MACE-MPA-0 (machine-learned potential) predicts that RbNaMgO2 in C2/c, No. 15 has a shear modulus (VRH average) of 21.56 GPa, a Hill-averaged Young's modulus of 56.54 GPa, a Poisson's ratio from the Hill-averaged bulk and shear moduli of 0.311, a polycrystalline longitudinal elastic wave velocity vl of 4.872 km s⁻¹, a polycrystalline shear wave velocity of 2.551 km s⁻¹ and an elastic-constant Debye temperature TD of 333.6 K.